Calculated properties

hexagonal Sc5Ge3 (space group P63/mcm), (0001) biaxial strain, ε = -1.5%; PBEsol; E_strain 6.950 meV per atom; avg. in-plane stress (+ = tension) -3.925 GPa
monoclinic La2YIn3S6 (space group C2/m), (010) biaxial strain, ε = +1.5%; PET-OMat-S (machine-learned potential); E_strain 3.087 meV per atom; avg. in-plane stress (+ = tension) 1.144 GPa
tetragonal In2SbAs (space group P-4m2), under uniaxial strain of +1% in the [110] direction, other dimensions fixed; r²SCAN; E_strain 0.615 meV per atom; uniaxial stress (tension positive) 0.667 GPa
Cu3Au-type TiPt3, under uniaxial strain of -1% in the [001] direction; MEAM (force field); E_strain 0.763 meV per atom; uniaxial stress (tension positive) -1.570 GPa
rhombohedral B5P2Bi2Sb (space group R3m), biaxially strained by -3.6% in the (11-20) plane, cell otherwise fixed; PBEsol; E_strain 40.54 meV per atom; avg. in-plane stress (+ = tension) -12.05 GPa
tetragonal Ru4CoAu4 (space group I4/mmm), (100) biaxial strain, ε = -1.2%; PET-OMat-S (machine-learned potential); E_strain 3.523 meV per atom; avg. in-plane stress (+ = tension) -3.010 GPa
tetragonal Ca2HfTiO6 (space group I4/m), under uniaxial strain of +2.4% in the [100] direction, other dimensions fixed; vdW-DF2; E_strain 5.077 meV per atom; uniaxial stress (tension positive) 5.503 GPa
tetragonal beta-Bi2O3, under uniaxial strain of -0.5% in the [110] direction; r²SCAN; E_strain 0.162 meV per atom; uniaxial stress (tension positive) -0.355 GPa
Ba3Cu6SiGe2 (space group C2/m), +2.25% biaxial strain in the (001) plane; PBEsol (remark: doubtful); E_strain 12.29 meV per atom
antiperovskite Ca3SnO (space group Pm-3m), +1.5% uniaxial strain along [111], other dimensions held; MACE-MPA-0 (machine-learned potential); E_strain 2.086 meV per atom; uniaxial stress (tension positive) 1.903 GPa
rhombohedral Fe3AlN4 (space group R3m), (0001) biaxial strain, ε = -1.2%; MACE-MPA-0 (machine-learned potential); E_strain 2.707 meV per atom; avg. in-plane stress (+ = tension) -3.634 GPa
trigonal Ni7PtSn8 (space group P-3m1), under uniaxial strain of -2.25% in the [1-100] direction; CHGNet 0.3.0 (machine-learned potential); E_strain 0.546 meV per atom; uniaxial stress (tension positive) -0.464 GPa
orthorhombic Hg3TeSe2 (space group Cmc21), under uniaxial strain of -2% in the [001] direction; Stillinger-Weber (force field); E_strain 2.008 meV per atom; uniaxial stress (tension positive) -1.055 GPa
monoclinic Ga2Al8P4Sb5As (space group C2), (001) biaxial strain, ε = +1%; CHGNet 0.3.0 (machine-learned potential); E_strain 0.777 meV per atom; avg. in-plane stress (+ = tension) 0.439 GPa
tetragonal LaNiCuSi2 (space group P4/nmm), (001) biaxial strain, ε = +1%; SevenNet-0 (machine-learned potential); E_strain 1.283 meV per atom; avg. in-plane stress (+ = tension) 1.226 GPa
orthorhombic NbPdSi (space group Pnma), (001) biaxial strain, ε = +2%; PET-OMAD-S (machine-learned potential); E_strain 10.96 meV per atom; avg. in-plane stress (+ = tension) 5.783 GPa
GaIn5As3Sb3 (space group Pmm2), +2.4% uniaxial strain along [100]; r²SCAN; E_strain 3.718 meV per atom; uniaxial stress (tension positive) 1.504 GPa
monoclinic SiH3F (space group P21/c), +2.25% [001]/[010] shear strain; rVV10; E_strain 0.040 meV per atom; shear stress component 0.043 GPa
orthorhombic KInS2 (space group Pna21), (100) biaxial strain, ε = +1%; r²SCAN; E_strain 1.092 meV per atom; avg. in-plane stress (+ = tension) 0.659 GPa
monoclinic CuHg2InS4 (space group Cm), (100) biaxial strain, ε = -3.6%; PBEsol; E_strain 19.62 meV per atom; avg. in-plane stress (+ = tension) -3.749 GPa
tetragonal K3In2Br5 (space group I4/mmm), (100) biaxial strain, ε = -1.2%; PET-OMat-S (machine-learned potential); E_strain 0.907 meV per atom; avg. in-plane stress (+ = tension) -0.325 GPa
cubic perovskite CsPbCl3, under uniaxial strain of +1% in the [110] direction; PBEsol; E_strain 0.151 meV per atom; uniaxial stress (tension positive) 0.164 GPa
HgTa2O6 (space group P42/mnm), +3% biaxial strain in the (001) plane; TM; E_strain 15.69 meV per atom; avg. in-plane stress (+ = tension) 6.746 GPa
tetragonal Pb4SnSe3Te2 (space group I4mm), (001) biaxial strain, ε = -1%; PET-OMAD-S (machine-learned potential); E_strain 2.467 meV per atom; avg. in-plane stress (+ = tension) -1.347 GPa